crystal; symmetry; theory; remark; E_mix (ref. NbSi2 and TiSi2, both Cmcm) [meV atom⁻¹]
TiNbSi4; P-1; r2SCAN-L; doubtful: it includes the strain energy of another functional's geometry; 6.022